Calculated properties

Compound; System; Method; Remark; Result
thermal ALD of NiSi on Ni/Si-terminated NiSi(010) (axes b < a < c) from NiCp(NO), then SiH3CH3; doses: 10 Pa for 2 s then 100 Pa for 10 s, with 5 s purges; a mean-field microkinetic model on r2SCAN+rVV10//rev-vdW-DF2 (worse than guessing on published processes); "this model missed its lab check; growth from the precursor alone may be false; the model has no sink for the precursor's carbon, so any that stays limits growth; no growth of NiSi, with solid Si3N4 favoured; that may be false, as this functional puts deposition too far uphill"; "net growth per cycle (GPC) of Ni at 400 °C 0.00 atoms/nm²; net growth per cycle (GPC) of Si at 400 °C 0.0056 atoms/nm²"
monoclinic HfO2(-111) hydroxylated to 2.3 bridged and 2.3 terminal OH groups/nm²; "C atom (bonded to 3 H and C; one of 6 alike) of intact adsorbed W(NtBu)2(NMe2)2, at a coverage of 0.57/nm²"; PBEsol ΔSCF on r2SCAN+rVV10 geometries; "its lab check passed, but had no case like this; at best metastable, as a reacted form is lower"; C 1s BE (vs. E_vac of the adsorbate-free surface, one-point calibration to experiment) 289.97 eV
single manganese adatom on ruthenium (0001) subjected to 3% in-plane biaxial compression; -; transition-state theory on RPBE with r2SCAN+rVV10's prefactor; not checked against measurements; "rate constant k_hop(25 °C) per path, easiest direction 1.6e+10 s⁻¹; rate constant k_hop(100 °C) per path, easiest direction 4.3e+10 s⁻¹"
a-InGaO (In:Ga = 2:1); In atom (bonded to 5 O at 2.05 to 2.41 Å), quenched structure 5, no defects; LAK on r2SCAN geometries; "such values missed their lab check, which had only other elements; a learned potential made the glass"; ¹¹⁵In NMR quadrupolar coupling parameter C_Q 307 MHz
surface reaction SiH2I2* → SiH2I* + I* on the silicon-terminated (111) face of C54-phase TiSi2 at an initial N(CH3)2 coverage of 3.7 per nm²; cell cross-section 1.36 nm^2; harmonic transition-state theory on optB88-vdW//rev-vdW-DF2; "the same calculation in rev-vdW-DF2 missed its lab check on clean surfaces' barriers; it may split as it lands; the layer rearranges into a higher form than its reference, and a lower one may exist"; "log10 k_fwd (s⁻¹) at 200 °C 5.5; log10 k_fwd (s⁻¹) at 300 °C 6.7; log10 k_fwd (s⁻¹) at 400 °C 7.6"
non-polar orthorhombic (Pbcn) HfO2 with La on 6.25% of the cation sites and compensating vacancies on 1.56% of the O sites, with the dopants filling adjacent cation planes in turn, normal to the polar phase's b axis; Hf30La2O63 supercell, zero stress; PBEsol; not checked against measurements; total energy difference with respect to the polar Pca2_1 polymorph 64.5 meV per formula unit
the aqueous cleavage of the Ga-N bond of Ga(OH)2(H2O)-NHGa(OH)2(H2O) (a cluster model of GaN) by H2SO4; 3 further explicit waters, etchant at 1 mol/L, its parts already together, a path on which the metal first binds the new group; ωB97M-V/C-PCM//B3LYP-D4; "this method missed its lab check; includes the metal's uptake of water; the metal may hold too few waters; forms with a further bridge, which can be much lower, were left out"; "relative Gibbs energy of the pre-reactive complex (25 °C, separated reactants as zero) -58.5 kJ mol⁻¹; ΔG‡(TS1) vs. separated reactants (Ga–O formation, 25 °C) -41.9 kJ mol⁻¹; Gibbs free energy of the intermediate (bond intact, new non-water ligand on the metal) relative to the separated reactants at 25 °C -98.2 kJ mol⁻¹; product-complex free energy at 25 °C, referenced to the free reactants -105.7 kJ mol⁻¹"
aqueous conversion of [La(C3H3O4)(H2O)8]²⁺ (tricapped trigonal prismatic, singlet, ligand bound by 1 carboxyl O, protonated at carboxyl O) to [La(C3H3O4)(H2O)7]²⁺ (capped square antiprismatic, singlet, ligand bound by 2 carboxyl O, protonated at carboxyl O); "balanced by liquid water; ligand, in any protonation state: malonate"; PBE0-D3(BJ)/SMD//B3LYP-D4 with no outer waters; not checked against measurements; standard Gibbs free energy change at 25 °C -5.8 kJ mol⁻¹